DFT results

Hf2ZrS3Se3 (P3m1), neutral Hf-on-Zr antisite, 36-atom cell | PBE0@PBE | calculated widest DOS gap near the Fermi level E_F 2.151 eV | calculated energy separation between the highest filled and lowest empty states 2.151 eV